DFT results

LDA predicts that tetragonal Cs2PdH2 (cesium palladium hydride) in #139 has a calculated VBM–CBM gap of 1.29 eV. r2SCAN predicts that a C atom occupying an O lattice site (C(O)) (4-fold site) in orthorhombic MgCu2O3 (magnesium copper oxide) in #59 (site fraction 1/24) has a cell parameter a of 4.081 angstrom, a unit-cell parameter b of 9.289 angstrom, a unit-cell parameter c of 3.158 angstrom, an average distance from the dopant site to its 4 nearest neighbors of 1.952 angstrom and a relative change in mean atomic volume of 0.167 %.